We ran r²SCAN on orthorhombic MgAu5Zn6 (Immm) and found that its formation energy is -0.24 eV/atom.